| Formula | Space group | System | Theory | Volume [Å3/atom] |
|---|---|---|---|---|
| Ru-Co-Al compound Ru2CoAl4 | P4/mmm, tetragonal | - | r2SCAN-L | 14 |
| ruthenium zirconium niobium nitride (RuZrNbN2) | R3m, rhombohedral | - | PBEsol | 12 |
| thallium mercury bromide (TlHgBr3) | Pm-3m, cubic | - | r2SCAN | 34 |
| Fe4Ni3 | I4/mmm | -2.4% uniaxial strain along [001] | PBEsol | 11 |